{"formula": "TaNbP2", "sg": "Imm2", "case": "+1.5% shear strain between [010] and [100]", "xc": "PET-OMat-S (machine-learned potential)", "energy relative to the unstrained cell [meV/atom]": 2.131, "shear stress [GPa]": 2.750}